| crystal | symmetry | theory | remark | result |
|---|---|---|---|---|
| CrIr$_2$ | C2/m, #12 | r2SCAN | - | a 9.698 Å; b-axis length 2.686 Å; c-axis lattice parameter 6.302 Å; crystal density 18.20 g/cm3; avg. NN distance r$_{NN}$ 2.577 Å; interaxial angle β in the conventional cell 103.9 degrees |
| CH4 | I-43m | rev-vdW-DF2 | doubtful: two programs disagree under rev-vdW-DF2 | volume 9.2 Å³ per atom |